crystal & symmetry & system & theory & net spin on all the Be atoms [electrons] & net spin on all the Ca atoms [electrons] & net spin on all the Ga atoms [electrons] & net spin on all the O atoms [electrons] \\
\hline
beta-Ga2O3 & C2/m & Be on Ga's site next to Ca on Ga's site, charge -1, spin 1/2, on the Ga site with 4 O at a mean 1.84 Å and the Ga site with 6 O at a mean 2.00 Å, about C1 symmetry & PBEsol on HSE06 geometries & -0.01 & 0.00 & -0.01 & 1.01 \\